First-principles data

compound; case; method; remark; result
gaseous dicarbonyl(cyclopentadienyl)cobalt (CoCp(CO)2); "C atom (bonded to O and Co; one of 2 alike), gas phase, single molecule"; r²SCAN ΔSCF on r²SCAN+rVV10 geometries; -; "EB(C 1s) (E_vac = 0, calibrated to one experimental line) 292.82 eV; C 1s binding energy shift relative to C bonded to 4 H in gas-phase CH4 1.98 eV; initial-state part of BE(C 1s) − BE(1s of C bonded to 4 H in CH4 gas) 3.39 eV; final-state term of ΔBE(C 1s) vs. gas-phase CH4 (reference C bonded to 4 H) -1.41 eV"
OH-terminated amorphous SiO2 (4.1 OH nm⁻²); "C atom (in C5H9N2, which has no bond to the surface; bonded to H and 2 N) of reacted 1,3-dimethylimidazol-2-ylidene (turned into C5H9N2 (with H from the slab, with no bond to the surface)), at a coverage of 0.69/nm²"; HSE06 ΔSCF on r²SCAN+rVV10 geometries; "its lab check passed, but had no case like this; one small patch, and a learned potential made the glass; the surface is metastable, as it has a lower form; other products may be lower"; carbon 1s ionisation energy referred to the adsorbate-free surface's vacuum level after calibration against a single measured line 293.17 eV
bare monoclinic-phase HfO2 (-111) substrate; "C atom (bonded to H and 2 C; one of 5 alike) of intact adsorbed aniline, at a coverage of 0.76/nm²"; PBEsol ΔSCF on r²SCAN+rVV10 geometries; its lab check passed, but had no case like this; carbon 1s ionisation energy referred to the adsorbate-free surface's vacuum level after calibration against a single measured line 290.02 eV
pristine Ru(0001); "C atom (bonded to H and 2 C, and to Ru of the surface; one of 4 alike) of intact adsorbed benzotriazole, at a coverage of 0.99/nm²"; RPBE ΔSCF on r²SCAN+rVV10 geometries; its lab check passed, but had no case like this; C 1s binding energy (referenced to the Fermi level, calibrated to one measured line) 284.30 eV